gaseous Hguan, name: N,N'-diisopropyl-N'',N''-dimethylguanidine | G0W0@ωB97X-D3(BJ)//ωB97X-D3(BJ) (remark: not checked against measurements) | binding energy of occupied level 27 (counted from the highest, with levels of like energy grouped): 27.9 eV | binding energy of occupied level 28 (counted from the highest, with levels of like energy grouped): 29.9 eV